DFT results

1. gaseous Ru(NH3)⁻, quartet, in loosely held pieces, anion of: ammineruthenium: ωB97X-D3(BJ) ruthenium–nitrogen distance 3.444 Å
2. transition state of the gas-phase ligand exchange Ru(Me-amd)2(CO)2 + SiH2Cl2 → Ru(Me-amd)Cl(CO)2 + SiH2ClN(C(CH3)(NCH3))(CH3), singlet path; Me-amd: N,N'-dimethylacetamidinate: ωB97X-D3(BJ) breaking Ru–N bond length 2.10 Å, breaking-bond Ru-N MBO 0.58, breaking Si–Cl bond length 2.32 Å, breaking-bond Si-Cl MBO 0.72, distance between the Ru and Cl atoms of the bond being made 3.12 Å, Mayer bond order of the forming Ru-Cl bond 0.21
3. gaseous Ru(NMe2)3⁻, singlet, anion of: tris(dimethylamido)ruthenium: ωB97X-D3(BJ) centre-to-ligand Ru–N distance 1.893 Å, angle subtended at Ru by two N atoms 120 degrees
4. product complex of the gas-phase ligand exchange Ru(Me-amd)2(CO)2 + SiH2Cl2 → Ru(Me-amd)Cl(CO)2 + SiH2ClN(C(CH3)(NCH3))(CH3), singlet; Me-amd: N,N'-dimethylacetamidinate: ωB97X-D3(BJ) r(Ru–N) of the scissile bond 2.19 Å, MBO of the Ru–N bond that breaks in the reaction 0.36, r(Si–Cl) of the scissile bond 2.57 Å, MBO of the Si–Cl bond that breaks in the reaction 0.41, Ru–Cl distance (bond formed in the reaction) 2.41 Å, Mayer bond index of the Ru-Cl bond that the reaction creates 0.70